Computed values

compound  symmetry  system  theory  remark  result
ZrNbSb(001)  I4/mmm  slab thickness = 22.3 Å  r2SCAN meta-GGA  -  electronic density of states near the Fermi level (within about 0.2 eV) 0.643 states/eV per atom
SrHBr2  Pm  -  r2SCAN meta-GGA  -  ΔEf -1.90 eV/atom
Hf3VN  Cmcm  -  SevenNet-0 (machine-learned potential)  -  compression modulus 139 GPa
Ge7C  Pm  P_Ge (site 3 of 7), 1/28 substitution  r2SCAN meta-GGA  -  electronic density of states near the Fermi level (within about 0.4 eV) 0.117 states/eV per atom
ZrCrB  P4/nmm  neutral B interstitial, 24-atom cell, from the pure elements  r2SCAN meta-GGA  -  energy of formation 0.98 eV
YScN2  C2/m  -  PET-MAD-S 1.6 (machine-learned potential)  -  Voigt–Reuss–Hill shear modulus 132.6 GPa; isotropic Young's modulus in the Voigt–Reuss–Hill (VRH) scheme 312.3 GPa; ν_VRH 0.177; isotropic aggregate VP 8.108 km s⁻¹; shear sound speed (polycrystalline) 5.077 km s⁻¹; Debye temperature from elastic constants 706.9 K
ScGeNbO6  P42nm  Fe_Ge, 25% Fe doping  optB88-vdW  doubtful: the moment doesn't fit the electron count, so bands are partly filled on this k-mesh  net spin magnetic moment per cell 3.331 Bohr magnetons; highest spin moment of any atom 2.630 Bohr magnetons
MgZrSb2  P-3m1  Cu_Mg, 1/9 substitution  DFT-LDA  -  electronic density of states near the Fermi level (within about 0.4 eV) 0.351 states/eV per atom
Ge4Zn2O4Br3Cl  P1  -  r2SCAN+rVV10  -  ΔEf -1.21 eV/atom
L12 TiAl3  Pm-3m  Na_Ti, 1/8 substitution  HSE06 hybrid DFT  -  electronic density of states near the Fermi level (within about 0.4 eV) 0.377 states/eV per atom
CaIr2Si  I41/amd  -  r2SCAN meta-GGA  -  electronic density of states near the Fermi level (within about 0.4 eV) 0.439 states/eV per atom
BaMg2AgSi  I4mm  neutral Ag vacancy, 25-atom cell, from the pure elements  DFT (PBEsol)  -  energy of formation 1.04 eV
V2Sn(100)  I4/mmm  slab thickness = 8.1 Å  MACE-MPA-0 (machine-learned potential)  -  surface energy γ 1.73 J/m^2
bixbyite In2O3  -  Ca_In (site 1 of 2), 1/16 substitution  MS0  doubtful: it includes the strain energy of another functional's geometry  substitution energy -0.86 eV
MnBi2Te4  P-1  V_Mn× (site 2 of 2), 28 atoms per supercell  r2SCAN meta-GGA  not the ground state  avg. 1NN radial relaxation around the defect (+ outward, − inward) 0.099 angstrom; largest atomic shift in the host crystal 0.196 angstrom
MgTiIrPt(100)  I-4m2  slab thickness = 6.2 Å  SevenNet-l3i5 (machine-learned potential)  -  surface energy γ 1.40 J/m^2